First-principles data

Formula  Symmetry  Case  Method  Remark  Result
LiNi₄Cu₇  P-1  -  r²SCAN  -  formation enthalpy 0.02 eV atom⁻¹
K4BaTa6Si4O26  Amm2  Fe on Si's site  r2SCAN, against HSE06's band edges  -  defect donor level below the conduction band edge 3.15 eV; acceptor ionization energy ΔE_A from the valence band edge 1.50 eV; deepest defect level measured from the nearest band edge 1.50 eV
DyScSb  P4/nmm  -  r2SCAN+rVV10  4f moments left out; the magnetic order is undecided  highest magnetic moment on any atom 0.28 μ_B; saturation magnetisation μ_0M_s 0.05 T; modulus of the electron spin polarization P(E_F) 25 %; FM stabilisation energy against the most favourable competing order 1 meV per magnetic atom
RhPt₃Si₈  Pm-3m  (111) surface plane  r²SCAN  -  work function Φ 4.68 eV